Q: What does PBEsol give for substitutional phosphorus on the tellurium site in tetragonal PbTe₂ in I4/mcm (1 in 16)?
A: The substitution energy is 0.7 eV.

Q: What does r2SCAN give for substitutional tungsten on the niobium site in triclinic V₃TaNb₂C₆ in P1̄ (1 in 4)?
A: The substitution energy is 1.5 eV.

Q: What does r2SCAN+D3(BJ)-ATM give for substitutional molybdenum on the hafnium site (site 1 of 3) in orthorhombic Hf₅Zn in Cmmm (1 in 30)?
A: The substitution energy is 0.1 eV.

Task: estimate the PET-OMAD-S (machine-learned potential) result for Bi substituting for Te (site 2 of 3) in In4HgTe3 in P2/c (1 in 12).
Answer: substitution energy 0.7 eV

Task: estimate the r2SCAN+rVV10 result for substitutional antimony on the tellurium site (site 1 of 3) in rhombohedral Zn₇S₄Te₃ in R3m (1 in 9) (remark: doubtful: it includes the strain energy of another functional's geometry).
Answer: substitution energy 1.4 eV

Task: estimate the r2SCAN+D3(BJ) result for substitutional tin on the aluminum site in orthorhombic Ga₃AlN₄ in Fmm2 (1 in 4) (remark: doubtful: it includes the strain energy of another functional's geometry).
Answer: substitution energy 5.3 eV

Task: estimate the LDA result for substitutional copper on the indium site in trigonal InSiTe₃ in P3̄1m (1 in 6) (remark: doubtful: it includes the strain energy of another functional's geometry).
Answer: substitution energy 1.5 eV

Q: What does r2SCAN+D3(BJ) give for substitutional silicon on the indium site in orthorhombic InAlBP₃ in Pmn2₁ (1 in 4) (remark: doubtful)?
A: The substitution energy is 0.7 eV.